Calculations on an O vacancy holding one H in amorphous Sn-Zn oxide (Sn:Zn = 1:1) with HSE06 (relaxed in HSE06) (remark: a learned potential made the glass; not checked against measurements; only 4 of 12 sites gave a value) yield a σ of the lowest single-hop E_m over sites (H transfer from metal to metal, charge +1) of 0.46 eV.
With DD-PBE0, we obtain for single hydrogen atom at an oxygen vacancy site in a-SnO2 (remark: a learned potential made the glass; not checked against measurements; in r2SCAN it would probably ionise first at some sites) a site-to-site standard deviation of the minimum single-hop barrier from metal-bound H to a hydroxyl, q = +1 of 0.51 eV and a σ of the lowest single-hop E_m over sites (H transfer from metal to metal, charge +1) of 0.81 eV.
With DD-PBE0, we obtain for O interstitial in amorphous Ga-Zn-O (Ga:Zn = 1:1) (remark: a learned potential made the glass; not checked against measurements; a lower hop is often missed) a standard deviation over sites of the lowest single-hop barrier (charge -2, the spare oxide ion moves on) of 0.39 eV.
Calculations on an O vacancy in amorphous InGaZnO4 of low density (5.53 g/cm³) with DD-PBE0 (remark: a learned potential made the glass; not checked against measurements; in r2SCAN it would probably ionise first at most sites; a larger cell would probably lower r2SCAN's barrier at most sites) yield a σ over sites of the lowest single-hop barrier for vacancy migration, charge 0 of 0.79 eV.
With DD-PBE0, we obtain for H interstitial in amorphous In-Y-O (In:Y = 5:1) (remark: a learned potential made the glass; not checked against measurements; only 4 of 12 sites gave a value; a larger cell would probably lower r2SCAN's barrier at some sites) a site-to-site standard deviation of the minimum single-hop barrier from metal-bound H to a hydroxyl, q = -1 of 0.43 eV.
With HSE06 (relaxed in HSE06), we obtain for fluorine incorporated in place of oxygen in an amorphous oxide of In, Ga and Zn in the atomic ratio 2:1:1 (remark: a learned potential made the glass; not checked against measurements; a lower hop is often missed; one hop doesn't show how mobile it is) a site-to-site standard deviation of the lowest single-hop migration barrier of F in charge state +1 of 0.63 eV.
Calculations on interstitial H in amorphous Ga-Sn-Zn oxide (Ga:Sn:Zn = 1:2:4) with HISS (remark: a learned potential made the glass; not checked against measurements; a larger cell would probably lower r2SCAN's barrier at some sites) yield a site-to-site standard deviation of the minimum single-hop barrier from metal-bound H to a hydroxyl, q = -1 of 0.56 eV.
Calculations on interstitial Cl in amorphous In-Ga-Zn oxide (In:Ga:Zn = 5:1:3) with DD-PBE0 (remark: a learned potential made the glass; not checked against measurements; a lower hop is often missed; one hop doesn't show how mobile it is) yield a site-to-site standard deviation of the lowest single-hop migration barrier of Cl in charge state -1 of 0.82 eV.
Calculations on O interstitial in amorphous In-Ga-Zn-O (In:Ga:Zn = 3:2:1) with HISS (remark: a learned potential made the glass; not checked against measurements; it may sooner change its charge at most sites; a lower hop is often missed) yield a standard deviation over sites of the lowest single-hop barrier (charge 0, the O-O bond passes to another pair of O) of 0.36 eV.
Calculations on H interstitial in amorphous Al-Sn-Zn-O (Al:Sn:Zn = 1:2:4) with DD-PBE0 (remark: a learned potential made the glass; not checked against measurements; in r2SCAN it would probably ionise first at some sites) yield a σ of the lowest single-hop E_m over sites (H transfer from metal to metal, charge -1) of 0.45 eV.
Calculations on H in an interstitial position in amorphous In-Ga-Sn-Zn oxide (In:Ga:Sn:Zn = 2:1:1:2) with HSE06 (relaxed in HSE06) (remark: a learned potential made the glass; not checked against measurements; in r2SCAN it would probably ionise first at some sites) yield a σ of the lowest single-hop E_m over sites (H transfer from metal to metal, charge -1) of 0.27 eV.
With r2SCAN, we obtain for O interstitial in amorphous In-Ga-Zn-O (In:Ga:Zn = 2:3:1) (remark: a learned potential made the glass; not checked against measurements; it may sooner change its charge at most sites; a lower hop is often missed) a standard deviation over sites of the lowest single-hop barrier (charge 0, the O-O bond passes to another pair of O) of 0.26 eV.
Calculations on a single H substituting for one O in amorphous In–W oxide of composition In:W = 5:1 with HISS (remark: a learned potential made the glass; not checked against measurements; in r2SCAN it would probably ionise first at some sites) yield a site-to-site standard deviation of the minimum single-hop barrier from metal-bound H to a hydroxyl, q = +1 of 0.32 eV and a σ of the lowest single-hop E_m over sites (H transfer from metal to metal, charge +1) of 0.80 eV.
Calculations on F interstitial in amorphous Ga-Zn-O (Ga:Zn = 1:2) with HSE06 (relaxed in HSE06) (remark: a learned potential made the glass; not checked against measurements; a lower hop is often missed; one hop doesn't show how mobile it is) yield a site-to-site standard deviation of the lowest single-hop migration barrier of F in charge state -1 of 0.37 eV.
With HISS, we obtain for fluorine incorporated in place of oxygen in an amorphous oxide of In, Ga and Zn in the atomic ratio 1:1:4 (remark: a learned potential made the glass; not checked against measurements; a lower hop is often missed; one hop doesn't show how mobile it is) a site-to-site standard deviation of the lowest single-hop migration barrier of F in charge state +1 of 0.73 eV.
Calculations on Cl interstitial in amorphous In-Ga-O (In:Ga = 1:5) with HSE06 (relaxed in HSE06) (remark: a learned potential made the glass; not checked against measurements; a lower hop is often missed; one hop doesn't show how mobile it is) yield a site-to-site standard deviation of the lowest single-hop migration barrier of Cl in charge state -1 of 0.72 eV.
Calculations on H interstitial in amorphous In-Sn-Zn-O (In:Sn:Zn = 3:1:2) with HISS (remark: a learned potential made the glass; not checked against measurements; only 6 of 18 sites gave a value; in r2SCAN it would probably ionise first at some sites; a larger cell would probably lower r2SCAN's barrier at most sites) yield a site-to-site standard deviation of the minimum single-hop barrier from metal-bound H to a hydroxyl, q = -1 of 0.37 eV.
With HISS, we obtain for interstitial H in amorphous In-Sn oxide (In:Sn = 1:1) (remark: a learned potential made the glass; not checked against measurements) a standard deviation among sites of the lowest single-hop oxygen-to-oxygen proton hopping barrier, charge state +1 of 0.41 eV.